{"formula": "Si₀.₅Ge₀.₅(100)(2×1) with two H per dimer (one on each atom)", "case": "etch step (*Si)GeH3 + H(g) → *Si• + GeH4(g) (H• breaking the last Ge-Si back bond, from the Ge side; once the site has reacted with 2 H2), Ge site with starting neighbours H 1.53 Å, H 1.53 Å, H 1.54 Å, Si 2.40 Å, the 2.40 Å bond being cleaved, cell area 1.22 nm²", "xc": "r2SCAN+rVV10", "remark": "may include the relief of strain in an etched pit; one random arrangement of the alloy", "zero-point contribution to ΔE_rxn from separated reactants to separated products [eV]": 0.15}
{"formula": "α-cristobalite SiO2(101) with 4.9 single silanols per nm²", "case": "etch step (*O)SiCl3 + HCl(g) + H2O(g) → *OH + H2O(g) + SiCl4(g) (HCl breaking the last Si-O back bond, with H2O as the proton's relay; once the site has reacted with 2 HCl), 1.63 nm² cell", "xc": "r2SCAN+rVV10", "zero-point contribution to ΔE_rxn from separated reactants to separated products [eV]": 0.11}
{"formula": "Cl-terminated Si(100)-(2×1) (one Cl per dimer atom)", "case": "etch step (*O)(*Si)(*SiCl)SiCl + Cl(g) → (*Si)(*SiCl)SiCl2 + *O• (Cl• breaking the Si-O back bond, from the Si side; O inserted in one of its back bonds), cell area 1.18 nm²", "xc": "r2SCAN+rVV10", "remark": "other bonds change too; without the halogen atom's spin-orbit coupling", "zero-point energy difference, product minus isolated reactants [eV]": 0.00}